HSE06 hybrid DFT run on monoclinic hafnium(IV) oxide, substitutional Zr impurity at the Hf site next to a substitutional C impurity at the O site (Zr_Hf–C_O), charge -1, spin 1/2, on the O site with 4 Hf at a mean 2.20 Å, about C1 symmetry, nucleus: O with 3 Hf at 2.12 to 2.28 Å and 1 Zr at 2.29 Å, 2.69 Å from the atom with the most spin (remark: this charge is never the stable one) finished: isotropic part of the ¹⁷O hyperfine tensor = -16.7 MHz, A_dip(¹⁷O) (A∥ = A_iso + 2A_dip) = -5.03 MHz, ¹⁷O quadrupole coupling constant = -0.82 MHz, asymmetry parameter η = 0.72, spin-up minus spin-down electron count in the atom's Voronoi cell = 0.034 electrons, s contribution to the site's PAW-sphere spin magnetisation = 0.002 electrons
PBEsol on HSE06 geometries run on α-aluminum(III) oxide, interstitial Cu atom next to a substitutional N impurity at the O site (Cu_i–N_O), charge +1, spin 1/2, about C1 symmetry, nucleus: O with 4 Al at 1.89 to 2.12 Å and 1 Cu at 2.04 Å, 2.04 Å from the atom with the most spin finished: isotropic part of the ¹⁷O hyperfine tensor = -13.7 MHz, A_dip(¹⁷O) (A∥ = A_iso + 2A_dip) = -7.87 MHz, ¹⁷O quadrupole coupling constant = 2.04 MHz, spin-up minus spin-down electron count in the atom's Voronoi cell = 0.042 electrons
PBEsol on HSE06 geometries run on ordered Hf0.5Zr0.5O2 (Pc, monoclinic), substitutional Co impurity at the Hf site (Co_Hf), polar orthorhombic phase, Hf and Zr in alternate (001) planes, charge +1, spin 1, about C1 symmetry, nucleus: O with 1 Co at 1.88 Å, 1 Hf at 2.14 Å and 2 Zr at 2.15 to 2.30 Å, 1.88 Å from the atom with the most spin (remark: a lower, rearranged state exists; the ground state is unsure; another electronic state than HSE06's) finished: isotropic part of the ¹⁷O hyperfine tensor = -0.01 MHz, A_dip(¹⁷O) (A∥ = A_iso + 2A_dip) = 2.61 MHz, ¹⁷O quadrupole coupling constant = -4.68 MHz, spin-up minus spin-down electron count in the atom's Voronoi cell = -0.007 electrons
r²SCAN on HSE06 geometries run on monoclinic ZrO2 (P21/c), N on O's site next to Sr on Zr's site, charge +2, spin 1/2, on the O site with 3 Zr at a mean 2.09 Å, about C1 symmetry, nucleus: O with 1 N at 1.34 Å and 3 Zr at 2.29 to 2.61 Å, 1.34 Å from the atom with the most spin (remark: in a test radical the isotropic part was over 25% off the all-electron value) finished: isotropic part of the ¹⁷O hyperfine tensor = -31.9 MHz, A_dip(¹⁷O) (A∥ = A_iso + 2A_dip) = -32.8 MHz